Simulation summary

Pt₆MnSb (P4/mmm) by r2SCAN meta-GGA -> Mn 3d projected DOS at the Fermi level (states/eV per Mn atom) 0.093, Pt 5d projected DOS at the Fermi level (states/eV per Pt atom) 0.56, Sb 5s projected DOS at the Fermi level (states/eV per Sb atom) 0.008, Sb 5p projected DOS at the Fermi level (states/eV per Sb atom) 0.089